## CsRb2Ir3Se6 [Cm, no. 8]
PBEsol results
volume: 24 Å³ per atom

## SnPbGeSi [I2_12_12_1, no. 24]
r2SCAN results
volume: 29 Å³ per atom

## MgCdS2 [R3m]
LDA results
volume: 23 Å³ per atom

## HfPtPdZn [I-4m2, no. 119]
r2SCAN results
volume: 16 Å³ per atom